- Au3 In2 Sn2 [C2/m]: DFT-r2SCAN lightness (L*) 90, a* coordinate in CIELAB color space 1, CIELAB b* 2, chroma in the CIE L*a*b* colour space 2
- La2AgZn3Ge4 [P-4m2]: DFT-r2SCAN ε′(633 nm) 0.62, Im(ε) at 633 nm 25